{"compound": "amorphous 2:1:3 indium-gallium-zinc oxide", "system": "O atom (bonded to 2 In and 2 Zn; 3.18 Å from the defect) at an O vacancy holding one H (charge -1; as H on metal; the missing O was bonded to 1 Ga and 3 Zn; nearest metals Ga at 1.8 Å, Zn at 1.9 Å, Zn at 2.5 Å, Zn at 2.9 Å and Zn at 3.3 Å)", "method": "r2SCAN meta-GGA", "remark": "such values missed their lab check; a learned potential made the glass; it may ionize in a larger cell; metals trap two of the electrons, and in HSE06 such forms are almost never as stable as charge +1", "quadrupole coupling C_Q of ¹⁷O [MHz]": 1.52, "field-gradient asymmetry η": 0.55}